[DFT-HSE06] Ca5CrSe6 (C2/m): calculated band gap = 1.89 eV
[HSE03] Pd₂FeCo (Imm2, #44), with the lattice vectors of Mn₂FeCo: calculated band gap = 0.00 eV
[M06-SX] Mg₂Hg₄Se₄TeS (Cm, #8): calculated band gap = 1.08 eV
[DFT (LDA)] C₅H₆N₂O₄ (P1̄, #2), +1% equibiaxial strain in (010): calculated band gap = 3.11 eV